Simulation summary

formula; symmetry; case; theory; result
monoclinic BiSbTe3; P2/m; two-dimensional (2D) nanosheet, N = 2 layers; r2SCAN+D3(BJ); calculated E_gap 0.62 eV
TiPtSi; F-43m; (110) surface, 4.2 Å film; PET-MAD-S 1.6 (machine-learned potential); surface formation energy 2.17 J/m2